V8NbTi3 (R3m) by r²SCAN → site moments (Nb) -0.08 μB
Pb4Ag3F12 (Im-3) by r²SCAN → states at Fermi level with spin-orbit coupling 0.64 per eV per atom
MgAg2Ga4 (Imm2) by r²SCAN → mean Bader basin volume (Mg) 7.2 Å³, mean Bader basin volume (Ag) 20.5 Å³, mean Bader basin volume (Ga) 20.6 Å³
CuPtRhS4 (Imma) by r²SCAN → electron effective mass 0.47 m_e